DFT results

Cs2NaVO4 (space group P21/m), (010) surface, 15.3 Å film by r²SCAN → ionization energy 5.36 eV
Cu5Pt4(100) surface (space group I4/mmm), 3.9-Å-thick slab by r²SCAN → work function 4.87 eV
Cd3Zn2S3Te2 (space group Cm), (010) surface, 8.3 Å film by AM05 → ionization energy 5.59 eV
SrTa4O11 (space group P6322) by optPBE-vdW → formation energy -3.19 eV/atom